Computed values

LiCu₂ (space group Fd-3m, No. 227); r²SCAN+rVV10; elongation of the equilibrium crystal habit 1; flatness of the Wulff polyhedron 1; average surface energy of the equilibrium crystal shape 1.419 J/m²; formation energy ΔE_f for a 5 nm crystallite 0.136 eV/atom; sphericity Ψ of the equilibrium particle shape 0.98
Ce2Zn (space group C2/c); DFT-r2SCAN; formation energy from the elements -0.16 eV/atom
Sc₂O₃ (scandium(III) oxide) (space group R-3c, No. 167), N interstitial; DFT-r2SCAN; E_bind (single N interstitial) -4.58 eV; excess volume of the cell with one added N atom over the pristine cell 6.5 Å3; ΔM_tot of the cell on adding one N atom 1 μB
KCa(CO₃)F (potassium calcium fluorocarbonate) (space group P-6m2, No. 187), (11-20) slab; DFT-r2SCAN; surface energy per unit area 0.54 J/m²